Simulation summary

- thermal ALD of RhAl on Al/Rh-terminated RhAl(110) from RhCp(CO)2, then Al(CH3)2Cl, then H2, doses: 10 Pa for 2 s then 100 Pa for 10 s then 100 Pa for 10 s, with 5 s purges: a mean-field microkinetic model on rev-vdW-DF2 (worse than guessing on published processes) (remark: this model missed its lab check; the model has no sink for the precursor's carbon, so any that stays limits growth; by-products leave only because the model's crowding weakens their binding; self-limited growth, with solid Al2O3 favoured) net Al growth per cycle at 100 °C 2.6 atoms/nm², net Rh growth per cycle at 100 °C 2.6 atoms/nm²